Formula; Space group; Case; Functional; Result
rhombohedral MnFe3Sn4; R3, no. 146; -; r2SCAN; "DOS within ~0.2 eV of EF 0.360 states/eV per atom; spin polarization P close to the Fermi level -24.60 %; maximum site-projected spin moment 3.269 Bohr magnetons"
tetragonal TiIr2Ga; I4/mmm, no. 139; -3% uniaxial strain along [001]; HSE12s; "DOS within ~0.2 eV of EF 0.190 states/eV per atom; avg. Fermi velocity vF 8.665 10⁵ m/s; energy difference ΔE with respect to the unstrained lattice 12.59 meV per atom; uniaxial normal stress (compression negative) -9.466 GPa"
Ta2W5; R-3m; -; PBEsol; "DOS within ~0.2 eV of EF 0.372 states/eV per atom; VRH shear modulus G 128.7 GPa; polycrystalline Young's modulus (Hill) 336.2 GPa; single-crystal elastic constant C11 459.2 GPa; single-crystal elastic constant C12 201.8 GPa; single-crystal elastic constant C13 210.7 GPa"
Ta3Mo4; I4/mmm; -; LDA; DOS within ~0.2 eV of EF 0.524 states/eV per atom